Calculated properties

| Crystal | Case | Functional | Remark | Result |
|---|---|---|---|---|
| 4H-SiC | antisite Si on the C sublattice complexed with Mg substituting for Si, 4H polytype, charge -1, spin 1/2, on the quasi-cubic site of C and the quasi-cubic site of Si, about C3v symmetry, nucleus: C with 4 Si at 1.87 to 1.89 Å, 5.8 Å from the atom with the most spin, mean of 6 alike | r²SCAN on HSE06 geometries | in a test radical the isotropic part was over 25% off the all-electron value | carbon-13 contact hyperfine coupling 2.07 MHz; ¹³C anisotropic hyperfine parameter b (A∥ = a + 2b) 0.36 MHz |
| cubic diamond (C) | N substitutional complexed with a Be substitutional, charge +1, spin 1, about C3v symmetry, nucleus: C with 3 C at 1.49 to 1.51 Å and 1 Be at 1.71 Å, with the most spin, mean of 3 alike | DD-PBE0 on HSE06 geometries | - | carbon-13 contact hyperfine coupling 24.0 MHz; ¹³C anisotropic hyperfine parameter b (A∥ = a + 2b) 15.6 MHz; net spin within the atom's Voronoi cell 0.253 electrons |